- Y2NiN2 [I4/mmm]: PBEsol (remark: doubtful) phonon-induced electrical resistivity parallel to the basal plane at 300 K 50.98 μΩ·cm, phonon-limited resistivity along the c axis at 300 K 17.85 μΩ·cm, e-ph coupling constant 0.130, electron mean free path at 300 K 16.16 nm
- Mg₃Ni₂Cu [Cmmm]: PBEsol Hill shear modulus 29.21 GPa, polycrystalline Young's modulus (Hill) 79.11 GPa, ν (Hill average) 0.354, longitudinal sound velocity vl (polycrystalline) 5.090 km s⁻¹, speed of sound (shear waves, polycrystal) 2.420 km s⁻¹, elastic-constant Debye temperature TD 335.6 K
- Y4SeS3Cl4 [Fmm2]: rVV10 (remark: doubtful) orientationally averaged effective hole mass (harmonic average) 0.638 m₀
- delafossite CuGaO2 [R-3m], at 7.5 GPa: r2SCAN relative volume change -4.052 %
- Ga₅N₂P₂As [R3m]: PBEsol formation energy per atom -0.2 eV atom⁻¹
- InGa₃TeSe₃ [Cm]: r²SCAN+D3(BJ) formation energy per atom -0.6 eV atom⁻¹
- Y₄Bi₃Sb [Cmmm]: r²SCAN+SOC formation energy per atom -1.2 eV atom⁻¹
- Cu₆ZnGa [P-6m2]: PBEsol D(E) averaged from about 0.2 eV below to about 0.2 eV above EF 0.287 states/eV per atom
- Mg₃Cd₃SeTe₅ [P3m1]: r²SCAN+D4+SOC volume 33 Å3/atom
- Ag₂Ge₄Sb₅As [Cm]: HSE06 volume 29 Å3/atom
- Ni₄AgSb [C2/m]: PBEsol+DMFT maximum PM-phase persistent d-shell moment 0.186 μ_B, largest instantaneous d-shell moment m_inst 0.982 μ_B, ratio of the quasiparticle effective mass to the band mass 1.717
- GaAl₂BN₄ [I-4]: TM orientationally averaged effective hole mass (harmonic average) 0.623 m₀